First-principles data

compound; space group; system; functional; theoretical band gap [eV]
Heusler HfPd2Sn; Fm-3m; +0.8% biaxial strain in the (001) plane; HSE06; 0.00